crystal & system & method & remark & result \\
\hline
α-cristobalite SiO2(101) with a single-silanol surface concentration of 4.9 × 10¹⁴ cm⁻² & reaction O-Zr(NEtMe)3* + NH2 → O-Zr(NEtMe)2(NMeCHMe)* + NH3 (hydrogen abstraction by a radical; following O-H* + Zr(NEtMe)4 → O-Zr(NEtMe)3* + HNEtMe; the grafted Zr is bonded to one O and one OH of the surface), simulation cell of area 1.63 nm² & rev-vdW-DF2//r²SCAN+rVV10 & not checked against measurements; no other adsorption site was searched & adsorption energy before reaction (negative if bound) -0.29 eV \\
InN(0001) with co-adsorbed H on surrounding sites & reaction AlCl3(g) + NH2* → NH(AlCl2)* + HCl(g) (exchange with a surface group; the two bonds swap partners) at a surface In atom, H on 3 of every 4 surface atoms, including a neighbouring In, 1.30 nm² slab cell & r²SCAN+rVV10 & not checked against measurements; the surface rearranged as it relaxed & adsorption energy before reaction (negative if bound) -2.54 eV \\
Ge(100)-(2×1), OH + H on every dimer, non-alternating (all OH on the same side of the dimer row) & reaction O-H* + SiH(NMe2)3 → O-SiH(NMe2)2* + HNMe2 (first ligand exchange), surface supercell of 1.28 nm² & rev-vdW-DF2//r²SCAN+rVV10 & not checked against measurements & adsorption energy before reaction (negative if bound) -0.79 eV; reaction energy (from the separated reactants to the separated products) -0.89 eV; reaction energy (from the separated reactants to the separated products, at the best site found) -1.07 eV; reaction energy (from the separated reactants to the adsorbed products, before desorption) -1.01 eV; desorption energy of the gaseous product 0.12 eV \\
hydroxylated m-ZrO2(001) (7.5 bridging OH nm⁻²) & reaction O-Hf(C5H5)(NMe2)2* + H2O → O-Hf(C5H5)(NMe2)(OH)* + HNMe2 (co-reactant's ligand exchange; following O-H* + HfCp(NMe2)3 → O-Hf(C5H5)(NMe2)2* + HNMe2; the grafted Hf is bonded to two O and one OH of the surface), surface supercell of 1.07 nm² & ωB97M-V//r²SCAN+rVV10 & not checked against measurements & adsorption energy before reaction (negative if bound) -0.94 eV; reaction energy (from the separated reactants to the separated products) -0.42 eV; reaction energy (from the separated reactants to the separated products, at the best site found) -1.03 eV; reaction energy (from the separated reactants to the adsorbed products, before desorption) -0.61 eV; desorption energy of the gaseous product 0.19 eV \\
ScF3(100) at its fivefold site & ligand transfer F* + HCOOH → HCOO* + HF, which hands HCOO to a top Sc atom (originally bonded to 5 F), cell area 1.62 nm² & rev-vdW-DF2//r²SCAN+rVV10 & not checked against measurements & adsorption energy before reaction (negative if bound) -1.59 eV; reaction energy (from the separated reactants to the adsorbed products, before desorption) -1.24 eV; reaction energy (from the separated reactants to the separated products, in the surface's lowest form found) -0.62 eV \\
unpassivated In0.5Ga0.5As(110) surface & etch step *AsH + HF(g) → F (on 1 Ga) + *AsH-H (HF splitting its H-F bond; once the site has reacted with 1 HF), in-plane cell area of 1.46 nm² & rev-vdW-DF2//r²SCAN+rVV10 & not checked against measurements; the alloy is an ordered stand-in & adsorption energy before reaction (negative if bound) -0.96 eV; reaction energy (from the separated reactants to the product) 0.05 eV \\
H-covered Ge(001)-2×1 & reaction GaCH3(g) + H* → GaH(CH3)* (insertion in a surface bond) at a surface Sn atom next to Ge, 2.56 nm² cell & r²SCAN+rVV10 & not checked against measurements & adsorption energy before reaction (negative if bound) -0.51 eV; reaction energy (from the separated reactants to the product) -1.67 eV \\
hydroxylated α-Al2O3(0001), with 15.3 bridging OH per nm² & reaction O-H* + Cu(acac)2 → O-Cu(acac)* + Hacac (first ligand exchange), 1.37 nm² cell & RPBE//r²SCAN+rVV10 & not checked against measurements & adsorption energy before reaction (negative if bound) 0.49 eV; reaction energy (from the separated reactants to the separated products) 1.16 eV; reaction energy (from the separated reactants to the separated products, at the best site found) 0.95 eV; reaction energy (from the separated reactants to the adsorbed products, before desorption) 1.70 eV; desorption energy of the gaseous product -0.54 eV \\
adsorbate-free GaP(110) & reaction Mg(C5H5)2(g) → MgC5H5* + C5H5* (dissociative adsorption; MgC5H5 goes to the Ga atom and C5H5 to the P atom) at two top atoms that face each other across a trough (bare Ga and bare P), surface supercell of 1.25 nm² & r²SCAN+rVV10 & not checked against measurements & adsorption energy before reaction (negative if bound) -1.07 eV; reaction energy (from the separated reactants to the product) -0.24 eV \\
a-Si3N4 (NH2 areal density = 4.3 nm⁻², NH areal density = 4.3 nm⁻²) & etch step (*N)Si(OH)3 + H2O(g) → *NH + Si(OH)4(g) (H2O breaking the last Si-N back bond, with a neighbouring group of the surface as the proton's relay; once the site has reacted with 2 H2O), surface Si with pre-reaction bonds to O of 1.62, 1.64 and 1.64 Å and to N of 1.75 Å, of which the 1.75 Å one breaks, lateral cell area 1.16 nm² & r²SCAN+rVV10 & not checked against measurements; one patch of a glass that a learned potential made; one site of one small amorphous model; the surface is metastable, as it has a lower form & adsorption energy before reaction (negative if bound) -0.59 eV \\
uncovered TiN(100) surface & reaction MeOH → OMe* + H* (dissociative adsorption), surface supercell of 1.16 nm² & r²SCAN+rVV10 & not checked against measurements; its electronic state is in doubt & adsorption energy before reaction (negative if bound) -0.84 eV; reaction energy (from the separated reactants to the product) -0.80 eV; reaction energy (from the separated reactants to the product, at the best site found) -1.29 eV \\
(110) surface of silicon with every outermost atom terminated by a single fluorine atom & etch step (*Si)(*SiF)SiF2 + HCl(g) → (*Si)SiClF2 + *SiHF (HCl breaking the Si-Si chain bond; once the site has reacted with 1 F2), in-plane cell area of 1.25 nm² & HSE06-D3(BJ)//r²SCAN+rVV10 & not checked against measurements & adsorption energy before reaction (negative if bound) -0.22 eV; reaction energy (from the separated reactants to the product) -0.34 eV \\
GaN(0001), with OH on three in four of the top Ga atoms and H2O on the rest & reaction O-H* + InMe3 → O-InMe2* + CH4 (first ligand exchange), 1.05 nm² cell & ωB97M-V//r²SCAN+rVV10 & not checked against measurements; other bonds change too; the polar slab has an unscreened field & adsorption energy before reaction (negative if bound) -0.93 eV; reaction energy (from the separated reactants to the separated products) -2.09 eV; reaction energy (from the separated reactants to the adsorbed products, before desorption) -2.30 eV; desorption energy of the gaseous product 0.22 eV \\
α-PdCl2(110) slab & ligand transfer Cl* + Zn(C2H5)2 → C2H5* + ZnCl(C2H5), which hands C2H5 to a top Pd atom (originally bonded to 4 Cl), cell area 1.55 nm² & RPBE//r²SCAN+rVV10 & not checked against measurements & adsorption energy before reaction (negative if bound) 0.47 eV; reaction energy (from the separated reactants to the separated products) 0.05 eV; reaction energy (from the separated reactants to the adsorbed products, before desorption) -0.14 eV; desorption energy of the gaseous product 0.19 eV \\
adsorbate-free InAs(110) & reaction CBr4(g) → CBr3* + Br* (dissociative adsorption; CBr3 goes to the In atom and Br to the As atom) at two bonded surface atoms (bare In and bare As), surface supercell of 1.57 nm² & RPBE//r²SCAN+rVV10 & not checked against measurements & adsorption energy before reaction (negative if bound) 0.11 eV; reaction energy (from the separated reactants to the product, at the best site found) -0.98 eV \\
diamond(100)-(2×1), with one F on each dimer atom & etch step H(g) → H (on its neighbour C), with the surface's C-C parted (the first reaction of H• near the C-C back bond of (*C)2(*CF)CF), 1.01 nm² cell & RPBE//r²SCAN+rVV10 & not checked against measurements & adsorption energy before reaction (negative if bound) 0.02 eV; reaction energy (from the separated reactants to the product) 0.91 eV \\